| Crystal | System | Functional | Remark | Result |
|---|---|---|---|---|
| In-Ga-Zn oxide (amorphous, 1:2:1 metal atomic ratio) | O atom (bonded to 1 In and 2 Ga; 2.68 Å from the defect) at interstitial H (charge -1; as H on metal; nearest metals Ga at 1.5 Å, Zn at 2.3 Å, Ga at 3.1 Å, Ga at 3.2 Å and Ga at 3.2 Å) | LAK on r²SCAN geometries | such values missed their lab check; a learned potential made the glass; usually not the lowest form at this charge | C_Q (e²qQ/h) of ¹⁷O 5.68 MHz |
| In-Ga-Zn oxide (amorphous, 1:3:6 metal atomic ratio) | O atom (bonded to 1 Ga and 2 Zn; 2.71 Å from the defect) at an O vacancy holding two H (charge 0; as two H on metals; the missing O was bonded to 2 Ga and 1 Zn; nearest metals Ga at 1.8 Å, Ga at 1.9 Å, Zn at 2.5 Å, Ga at 2.6 Å and Zn at 3.2 Å) | HSE06 on r²SCAN geometries | such values missed their lab check; a learned potential made the glass | C_Q (e²qQ/h) of ¹⁷O 3.89 MHz |
| amorphous InGaZnO<sub>4</sub> quenched at 3 K/ps | O atom (bonded to 1 In and 2 Ga; 2.94 Å from the defect) at an O vacancy (charge +2; the missing O was bonded to 1 In, 1 Ga and 1 Zn; nearest metals In at 2.1 Å, Ga at 2.4 Å, Zn at 2.7 Å, Ga at 3.6 Å and Ga at 3.7 Å) | LAK on r²SCAN geometries | such values missed their lab check; a learned potential made the glass; includes a lasting rearrangement of the glass | C_Q (e²qQ/h) of ¹⁷O 5.19 MHz |
| amorphous Ga-Zn oxide (Ga:Zn = 2:1) | O atom (bonded to 3 Ga; 3.19 Å from the defect) at an O vacancy holding one H (charge +1; as H on metal; the missing O was bonded to 2 Ga and 1 Zn; nearest metals Ga at 1.7 Å, Zn at 1.8 Å, Ga at 3.0 Å, Zn at 3.3 Å and Ga at 3.5 Å) | DFT (r2SCAN) | such values missed their lab check; a learned potential made the glass | C_Q (e²qQ/h) of ¹⁷O 5.15 MHz; electric-field-gradient (EFG) asymmetry η 0.59 |
| amorphous In-Ga-Zn oxide (In:Ga:Zn = 2:1:3) | O atom (bonded to 1 In, 1 Ga and 2 Zn; 2.90 Å from the defect) at interstitial H (charge -1; as H on metal; nearest metals Zn at 1.6 Å, Zn at 1.7 Å, Ga at 2.5 Å, Zn at 2.5 Å and Ga at 3.0 Å) | HSE06 on r²SCAN geometries | such values missed their lab check; a learned potential made the glass; usually not the lowest form at this charge | C_Q (e²qQ/h) of ¹⁷O -3.01 MHz |
| In-Ga-Zn oxide (amorphous, 1:1:4 metal atomic ratio) | O atom (bonded to 1 Ga and 3 Zn at 1.87 to 2.07 Å), melt-quench model no. 6, without defects | r²SCAN with semicore states | such values missed their lab check; a learned potential made the glass | C_Q (e²qQ/h) of ¹⁷O -2.68 MHz |
| In-Ga-Zn oxide (amorphous, 3:1:1 metal atomic ratio) | O atom (bonded to 1 In, 1 Ga and 1 Zn at 1.85 to 2.25 Å), melt-quench model no. 7, without defects | LAK on r²SCAN geometries | such values missed their lab check; a learned potential made the glass | C_Q (e²qQ/h) of ¹⁷O 1.88 MHz |
| In-Ga-Zn oxide (amorphous, 2:1:2 metal atomic ratio) | O atom (bonded to 3 In and 1 Zn at 2.01 to 2.24 Å), melt-quench model no. 6, without defects | r²SCAN with semicore states | such values missed their lab check; a learned potential made the glass; the sign means little, as η is near 1 | C_Q (e²qQ/h) of ¹⁷O -2.33 MHz |
| amorphous oxide of In and Zn in the atomic ratio 1:5 | O atom (neighbours Zn at 1.94 Å (which has 3 O), Zn at 2.01 Å (4 O), Zn at 2.01 Å (5 O), Zn at 2.04 Å (4 O); 3.33 Å from the defect) at interstitial H (charge -1; as H on metal; nearest metals Zn at 1.7 Å, Zn at 1.7 Å, Zn at 2.6 Å, In at 2.6 Å and In at 3.3 Å) | HSE06 on r²SCAN geometries | such values missed their lab check; a learned potential made the glass; usually not the lowest form at this charge | C_Q (e²qQ/h) of ¹⁷O 2.69 MHz; electric-field-gradient (EFG) asymmetry η 0.51 |
| amorphous In-Ga oxide (In:Ga = 1:5) | O atom (of a hydroxyl; neighbours Ga at 1.95 Å (which has 4 O), Ga at 2.24 Å (5 O), In at 2.24 Å (6 O); H at 0.995 Å; 0.99 Å from the defect) at interstitial H (charge +1; as a hydroxyl; nearest metals Ga at 2.4 Å, Ga at 2.5 Å, Ga at 2.6 Å, In at 2.8 Å and Ga at 2.8 Å) | HSE06 on r²SCAN geometries | such values missed their lab check; a learned potential made the glass | C_Q (e²qQ/h) of ¹⁷O -4.06 MHz; electric-field-gradient (EFG) asymmetry η 0.54 |
| In-Ga-Zn oxide (amorphous, 5:1:6 metal atomic ratio) | O atom (bonded to 3 In and 1 Zn; 3.24 Å from the defect) at an O vacancy with one H 3.2 Å away (charge -1; as H on metal; the missing O was bonded to 1 In, 1 Ga and 1 Zn; the metals nearest to the vacant site are In at 1.7 Å, In at 2.0 Å, In at 2.3 Å, Zn at 2.3 Å and Zn at 3.7 Å) | HSE06 on r²SCAN geometries | such values missed their lab check; a learned potential made the glass; the structure isn't a minimum in HSE06; metals trap two of the electrons, and in HSE06 such forms are almost never as stable as charge +1 | C_Q (e²qQ/h) of ¹⁷O -2.62 MHz |
| amorphous oxide of In and Zn in the atomic ratio 2:1 | O atom (bonded to 3 In and 1 Zn; 3.06 Å from the defect) at interstitial H (charge -1; as H on metal; nearest metals In at 1.9 Å, In at 2.0 Å, In at 2.2 Å, In at 3.0 Å and Zn at 3.3 Å) | HSE06 on r²SCAN geometries | such values missed their lab check; a learned potential made the glass; usually not the lowest form at this charge; includes a lasting rearrangement of the glass; the sign means little, as η is near 1 | C_Q (e²qQ/h) of ¹⁷O -3.22 MHz |